Calculated properties

oxygen vacancy close to the Ge(001)–GeO2 interface in structural model 2, 1.5 Å into the Ge from interface 1, total charge 0, reaction: Ge-Ge + H2 → Ge-H + H-Ge by RPBE (remark: one path at one site in one model; the products have a lower arrangement; not checked against measurements) → energy change from the isolated neutral site and gaseous H2 to the final state 1.62 eV